Simulation summary

| Formula | Space group | System | Method | Remark | Surface energy [J/m^2] |
|---|---|---|---|---|---|
| La3RuIn | P63/mmc | (10-10) surface, 13.0 Å film | PBEsol | - | 0.69 |
| Al3AsSb2 | I-4m2 | (100) surface, 8.5 Å film | r2SCAN | - | 0.67 |
| Al$_4$La$_3$Ge$_2$(010) surface | C2/m | 4.3 Å thick | r2SCAN | doubtful: it includes the strain energy of another functional's geometry | 1.16 |
| AgAu$_8$(110) surface | I4/mmm | 6.1 Å thick | r²SCAN+SOC | doubtful: it includes the strain energy of another functional's geometry | 1.09 |
| Zn$_2$CoSc$_3$(110) surface | P4/mmm | 4.5 Å thick | SevenNet-0 (machine-learned potential) | - | 1.11 |
| Zn$_3$Au$_2$Sc$_2$(100) surface | C2/m | 4.4 Å thick | r²SCAN+rVV10 | - | 1.57 |
| MoNbTi(11$\bar{2}$0) surface | P3m1 | 11.2 Å thick | r²SCAN+D3(BJ)-ATM+SOC | doubtful: it includes the strain energy of another functional's geometry | 2.61 |
| Heusler Ni$_2$MgSb(110) surface | - | 8.6 Å thick | PBEsol | - | 0.89 |